Simulation summary

Q: What does rev-vdW-DF2 give for the transition state for diffusion of B into the Sc-terminated ScSi(010) surface (axes c < a < b, 1.7 B atoms/nm², between its most stable site on the surface and that up to 2.15 Å deep)?
A: The h_B above the clean-surface top atomic plane is -0.13 angstrom, the nearest B–Si separation is 1.91 angstrom, the nearest B–Sc separation is 2.20 angstrom and the q_Bader(B) is -2.11 e.